DFT results

When the 4H-SiC–a-Ca0.7Si0.3O1.3 interface is calculated with r2SCAN with hybrid band edges (remark: a learned potential made the glass), the hole barrier is 2.511 eV. When IrMg on amorphous Al2O3 is calculated with r2SCAN with HSE06 band edges (remark: a learned potential made the glass; doubtful), the hole barrier is 4.947 eV. We ran r2SCAN with HSE06 band edges on the Bi3Fe–a-Al2O3 interface (remark: a learned potential made the glass; doubtful) and found that its hole barrier is 4.026 eV. When the Mo3Co–a-SiO2 interface is calculated with r2SCAN with HSE06 band edges (remark: a learned potential made the glass; doubtful), the hole barrier is 5.096 eV.